compound; symmetry; system; theory; formation energy [eV per atom]; measured
molybdenite (moly disulfide); P6₃/mmc; -; r2SCAN+rVV10; -0.99; formation enthalpy -0.9514 eV/atom (298 K)
Ni6Zn5As2; R-3m; -; r2SCAN meta-GGA; -0.20; -
As16 Pd5 Pt3; P-1; ISPIN = 1; r2SCAN+rVV10; -0.45; -
Cs2 K1 S8 Tl1 W2; Pmc2₁; -; HSE06+D3; -0.93; -
Cl1 In7 Mo1 Sb15 Sn4 Zn4; P1; -; r2SCAN+rVV10; -0.10; -
Ge4 Se9; Pca2₁; -; HSE06+D3; -0.26; -
Bi3 In5 O12; Ia-3d; -; r2SCANh; -1.50; -
Au2 H1 Hf2; P-4m2; -; r2SCAN meta-GGA; -0.58; -
Al3 Ca1; Cmcm; -; r2SCAN meta-GGA; -0.24; -
Th(CO₃)(OH)₂; P2₁; -; r2SCAN+rVV10; -2.24; -
YSc3C3; P213; -; r2SCAN+rVV10; -0.57; -
Li1 Ni16 Si24 Te8; P3m1; -; r2SCAN meta-GGA; -0.29; -
Cs2 Ga1 Se5 Ta1; C2; -; r2SCAN+rVV10; -1.16; -
K2NbO3Cl; I4mm; -; r2SCAN meta-GGA; -2.55; -
BaPbSeIF; P4/nmm; -; optB86b-vdW; -1.99; -
Al5 Co4 Si1; P3m1; -; r2SCAN meta-GGA; -0.39; -
barium iron tantalate; P4/mmm; -; r2SCAN+U; -2.98; -
Ba8Pd11; R-3m; -; r2SCAN meta-GGA; -0.49; -
Be2 Mn1 P2; P-3m1; -; r2SCAN meta-GGA; -0.40; -
Cu3 Hf1 O19 Ta6; P6₃/m; -; r2SCAN meta-GGA; -2.70; -
Cu1 Hf1 Mg13 Mo4 N20 Ta1; P2₁; -; r2SCAN meta-GGA; -1.01; -
Sn2 Zr1; Fddd; -; r2SCAN meta-GGA; -0.43; -
cerium gallate; R-3c; -; HSE06 hybrid DFT; -2.80; -
H4 In1 N1 S1 Se1; P2₁2₁2₁; -; r2SCAN+rVV10; -0.51; -